Calculated properties

Q: What does r²SCAN with HSE06 band edges give for a C-for-O substitution in t-HfO2 (remark: an unsure finite-size correction; such peaks were too low in GaN)?
A: The emission peak if radiative (hole capture at charge +5) is 1.21 eV.